{"formula": "an isolated pair of neutral H and Ar atoms", "case": "lowest electronic state found, relative to the separate atoms", "xc": "scalar-relativistic r2SCAN", "remark": "not checked against measurements", "pair interaction energy at an interatomic distance of 2 Å [eV]": 0.308, "pair interaction energy at an interatomic distance of 2.2 Å [eV]": 0.156, "pair interaction energy at an interatomic distance of 2.4 Å [eV]": 0.073, "pair interaction energy at an interatomic distance of 2.6 Å [eV]": 0.029}
{"formula": "(0001)-oriented β-Si3N4 with 6.0 NH2 and 6.0 NH surface species per nm²", "case": "band of the antisymmetric N-H stretch of hydrogen-bonded NH2 bonded to Si (one mode per cell) at the reacting site after the step N-H* + MoCl5 → N-MoCl4* + HCl, 1.5 nm² cell", "xc": "DFT (PBEsol)", "remark": "such values missed their lab check in r2SCAN+rVV10; the product may have lower forms", "vibrational frequency in the harmonic approximation [1/cm]": 3400}
{"formula": "CH2CCH2* on tetragonal MoSi2(110) (Mo/Si termination)", "xc": "detailed balance with unit sticking on optB88-vdW//rev-vdW-DF2", "remark": "the same calculation in rev-vdW-DF2 missed its lab check on binding energies", "log10(k_des/s⁻¹) at 200 °C": -6.2, "log10(k_des/s⁻¹) at 300 °C": -2.0, "log10(k_des/s⁻¹) at 400 °C": 0.9}
{"formula": "H-terminated Si(110) (one H per top-layer Si atom)", "case": "reaction Si-H* + Si2H6 → Si-SiH2(SiH3)* + H2, 1.25 nm² cell", "xc": "ωB97M-V//r2SCAN+rVV10 with a CCSD(T) cluster correction", "remark": "r2SCAN+rVV10 missed its lab check on barriers", "transition-state energy relative to the separated reactants [eV]": 2.62}
{"formula": "amorphous InGaZnO4 (a-InGaZnO4)", "case": "O atom (bonded to 2 In, 1 Ga and 1 Zn; 3.10 Å from the defect) at interstitial H (charge -1; as H on metal; nearest metals In at 1.8 Å, In at 2.0 Å, Ga at 3.0 Å, Ga at 3.0 Å and In at 3.1 Å)", "xc": "LAK on r2SCAN geometries", "remark": "such values missed their lab check; a learned potential made the glass; usually not the lowest form at this charge; includes a lasting rearrangement of the glass", "¹⁷O C_Q [MHz]": -2.15}
{"formula": "gaseous Sb(SH)2", "case": "name: bis(sulfanyl)antimony", "xc": "binary-encounter-Bethe (BEB) theory on Hartree-Fock orbitals with an ωB97M-V threshold", "remark": "not checked against measurements", "electron-impact TICS at 8 eV [Å²]": 0.107, "electron-impact TICS at 10 eV [Å²]": 0.536, "electron-impact TICS at 12 eV [Å²]": 1.57, "electron-impact TICS at 15 eV [Å²]": 3.71, "electron-impact TICS at 20 eV [Å²]": 6.93, "electron-impact TICS at 30 eV [Å²]": 10.6}
{"formula": "phosphosilicate glass (PSG) with P:Si = 1:8 (Si32P4O74 model)", "case": "one He atom, at one cell's bottleneck, in a ring of 9 Si, 1 P and 10 O atoms, centred 2.21 Å from the nearest atom of the undisturbed glass, closest contact He to O 2.41 Å", "xc": "PBE0-D3(BJ) on r2SCAN+rVV10 geometries", "remark": "not checked against measurements; the glass is a bond-switching model", "energy barrier for permeation from the gas phase to the highest saddle point on the most favourable path through the glass [eV]": 0.18, "bottleneck energy of the easiest diffusion path through the glass, relative to the most stable site [eV]": 0.23}
{"formula": "wz-AlN:Zn,Si with 4.17% Zn and 4.17% Si as percentages of all cation sites", "case": "stress-free, one quasi-random Al44Zn2Si2N48 cell, single domain", "xc": "DFT-LDA", "remark": "not checked against measurements", "e33 [C/m²]": 1.59, "e31 [C/m²]": -0.65, "e15 [C/m²]": -0.36, "effective piezoelectric stress coefficient e31,f of a clamped film [C/m²]": -1.12}
{"formula": "aqueous cleavage of the Si-H bond of Si(AsH2)(SiH3)(OH)-H (a cluster model of silicon with arsenic) by OH⁻", "case": "3 further explicit waters, etchant at 1 mol/L, an alternative to the lowest path found, associative path", "xc": "PBE0-D3(BJ)/SMD//B3LYP-D4", "remark": "this method missed its lab check", "Gibbs free energy barrier at 25 °C (largest rise from the reactants or any preceding minimum) [kJ mol⁻¹]": 57.3}
{"formula": "pristine RuAl (110) facet", "case": "N atom (bonded to 2 C and Zr, and to Ru of the surface; one of 2 alike) of intact adsorbed ZrCp(NMe2)3, coverage 1.00 per nm²", "xc": "r2SCAN ΔSCF on r2SCAN+rVV10 geometries", "remark": "its lab check passed, but had no case like this", "Fermi-referenced N 1s XPS binding energy calibrated to a single measured peak [eV]": 398.66}
{"formula": "wurtzite Al0.75Sc0.25N with Zn on 6.25% of the cation sites and compensating vacancies on 2.08% of the N sites", "case": "stress-free, one quasi-random Al33Sc12Zn3N47 cell", "xc": "r2SCAN+rVV10", "average Bader charge per Al atom [e]": 2.49, "average Bader charge per Sc atom [e]": 1.89, "average Bader charge per Zn atom [e]": 1.03, "average Bader charge per N atom [e]": -2.30}
{"formula": "[1-100] symmetric tilt grain boundary with boundary plane (33-62) in hcp Ru", "xc": "r2SCAN + Landauer transport", "remark": "this method missed its lab check", "resistance-area product [fΩ m²]": 0.550, "average probability of electron reflection [%]": 45.7, "Landauer conductance per unit cross-sectional area [×10¹⁵ S/m²]": 0.8309}
{"formula": "dissociative ionization of gaseous WO2F2 into WO2F + F⁺ + 2 e⁻ by electron impact", "xc": "PBE0-D3(BJ)//ωB97X-D3(BJ)", "remark": "not checked against measurements", "Eth (thermochemical, 0 K) [eV]": 23.40}
{"formula": "interstitial O in amorphous In-Ga-Zn oxide (In:Ga:Zn = 1:4:1)", "case": "charge -1, with O bonded to Ga at 1.94 Å, Zn at 2.08 Å, Zn at 2.42 Å", "xc": "r2SCAN meta-GGA", "remark": "a learned potential made the glass", "Bader charge of that O [e]": -0.84}
{"formula": "monoclinic hafnium(IV) oxide", "case": "molybdenum interstitial (Mo_i), net spin 0 μB at charge +6 and 1 μB at charge +5", "xc": "HISS", "remark": "an unsure charge correction; such values missed their lab check", "E(q = +6, Req of q = +5) − E(q = +6, Req of q = +6) [eV]": 0.96, "dimensionless Huang–Rhys coupling constant S for the defect relaxing in charge state +6 from its charge +5 geometry": 23, "effective phonon frequency ħΩ for charge state +6 in the +6/+5 configuration coordinate diagram [meV]": 35, "E(q = +5, Req of q = +6) − E(q = +5, Req of q = +5) [eV]": 1.01, "dimensionless Huang–Rhys coupling constant S for the defect relaxing in charge state +5 from its charge +6 geometry": 24, "effective phonon frequency ħΩ for charge state +5 in the +6/+5 configuration coordinate diagram [meV]": 35}
{"formula": "adsorbate-free Cu2O(111)", "case": "ordered monolayer of the sulfonic acid C10H5F17O3S (R-SO3H → RSO3* + H*, R = 1H,1H,2H,2H-perfluorodecyl, H* on a surface anion)", "xc": "optB88-vdW on rev-vdW-DF2 geometries", "remark": "not checked against measurements; a non-stoichiometric surface may be more stable; a small difference, which magnifies errors; at one density or more, includes a rearrangement of the surface", "energy change per molecule added on taking the packing density from 1.61 to 2.15 per nm² (negative if energy is released) [eV]": -3.6, "energy change per molecule added on taking the packing density from 2.15 to 3.23 per nm² (negative if energy is released) [eV]": -4.1}